Computed values

MgSnPSb (space group I212121) by PET-OMat-S (machine-learned potential) -> lowest zone-center optical phonon frequency (negative if imaginary) 63.21 1/cm
Ru$_{3}$Rh$_{3}$Al$_{2}$ (space group Pmmm, no. 47) by DFT (PBEsol) -> volume per atom 13.5 Å3/atom